Q: What does r2SCAN+rVV10 give for a Zr atom (bonded to 3 N and 5 C, and to O of the surface) of intact adsorbed ZrCp(NMe2)3 on amorphous InGaZnO4 with 6.9 OH per nm² (coverage 0.86 per nm²) (remark: one small patch, and a learned potential made the glass; the surface is metastable, as it has a lower form; at best metastable, as a reacted form is lower)?
A: The minimum Zr–N bond length is 2.14 angstrom, the max. Zr-N bond distance is 2.35 angstrom, the minimum Zr–C bond length is 2.55 angstrom, the max. Zr-C bond distance is 2.62 angstrom, the zirconium–oxygen bond distance to the surface is 2.12 angstrom and the height z (z = 0 at the top heavy atom of the adsorbate-free surface) is 0.7 angstrom.

Q: What does HSE06 on r2SCAN+rVV10 geometries give for the (10-10) 180° domain wall in wurtzite ZnO (zigzag polarity-inversion boundary (IDB*), +4% strain along both axes perpendicular to the polar axis) (remark: not checked against measurements)?
A: The σ_DW is 113 mJ/m² and the activation energy per unit area for moving the entire domain wall one step is 126.2 mJ/m².

Q: What does CCSD(T)//ωB97X-D3(BJ) give for the gas-phase ion-pair formation e⁻ + NiOI → NiO⁺ + I⁻ + e⁻ (remark: not checked against measurements)?
A: The thermodynamic energy threshold E_thr at 0 K is 8.32 eV.

Q: What does transition-state theory on r2SCAN+rVV10 give for the reaction O-H* + O-WF5* → (O)2WF4* + HF (later ligand exchange; following O-H* + WF6 → O-WF5* + HF; the grafted W is bonded to one O of the surface) on amorphous SiO₂ surface bearing 4.1 OH groups per nm² (1.45 nm² supercell) (remark: this method missed its lab check on barriers; one patch of a glass that a learned potential made)?
A: The base-10 logarithm of the barrier-crossing rate constant in s⁻¹ at 100 °C is -0.3, the base-10 logarithm of the barrier-crossing rate constant in s⁻¹ at 200 °C is 2.0, the base-10 logarithm of the barrier-crossing rate constant in s⁻¹ at 300 °C is 3.4 and the base-10 logarithm of the barrier-crossing rate constant in s⁻¹ at 400 °C is 4.5.